Computed values

According to HSE06, a V_O + NH complex near the a-HfO2/a-In2O3 interface (0.0 Å into the a-HfO2 from interface 1) (remark: one site in one model; shallow levels aren't counted; the passivant doesn't stay bonded at the defect; includes a wider rearrangement of the stack; its depth differs with its charge) has a stable charge with the Fermi level at the VBM of amorphous In2O3 of 4 e and a stable charge with the Fermi level at the CBM of amorphous In2O3 of 0.00 e.